Simulation summary

Task: estimate the DFT-r2SCAN result for SrHg2BeS4 (I-42m).
Answer: calculated minimum direct band gap 0.22 eV

Q: What does DFT-r2SCAN give for TiGeO4 (I-4m2, No. 119)?
A: The ε(0) is 16.4.